Simulation summary

| crystal | case | theory | remark | quadrupole coupling C_Q of ¹¹⁵In [MHz] |
|---|---|---|---|---|
| In-Ga-Zn oxide (amorphous, 4:2:3 metal atomic ratio) | In atom (bonded to 6 O; 3.57 Å from the defect) at interstitial H (charge -1; as H on metal; nearest metals In at 1.8 Å, Zn at 2.3 Å, In at 2.8 Å, Zn at 3.0 Å and Zn at 3.1 Å) | LAK on r²SCAN geometries | such values missed their lab check, which had only other elements; a learned potential made the glass; usually not the lowest form at this charge | -93 |
| In-Ga-Zn oxide (amorphous, 1:1:2 metal atomic ratio) | In atom (bonded to 6 O at 2.14 to 2.36 Å), defect-free, quenched sample 3 | LAK on r²SCAN geometries | such values missed their lab check, which had only other elements; a learned potential made the glass | -187 |